Simulation summary

When tetragonal BaCo2Sb2 (P4/nmm) is calculated with GGA-PBE, the energy of formation is -0.32 eV/atom.